Computed values

formula; space group; system; method; remark; mean electron effective mass [m_e]
CdAl2Te4; P-42m; -; PBEsol; -; 0.25
ZnCdGe₂P₂As₂; C2, monoclinic; [010], [100] shear strain component = +4.5%; HSE06; -; 0.08
C8O4S2; Pca21; -; HSE06+D3(BJ); -; 3.53
SnPt₃S₈ (tin platinum sulfide); C2/m, monoclinic; -; optB88-vdW; -; 0.46
AlGaSb₂O₈; Cm, monoclinic; -; r²SCAN; -; 0.31
theta-Al₂O₃; -; uniaxially strained by +2.4% along [100]; mBJ; -; 0.43
titanite-type CaGe₂O₅; C2/c, monoclinic; -; LDA; -; 0.34
C5H4O3; P21/c; -; vdW-DF2; doubtful; 4.32
KAlSeTe; P2₁, monoclinic; -; PBEsol; -; 0.26
K₂BaCd₂S₄ (potassium barium cadmium sulfide); C2/m, monoclinic; -; PBEsol+D3(BJ); -; 0.30
BaHfAs₂O₈; P3̄m1, trigonal; -; SCAN; -; 0.48
Ba₂Al₂O₅ (barium aluminum oxide); P4/mmm, tetragonal; at a pressure of 20 GPa; vdW-DF2; -; 0.68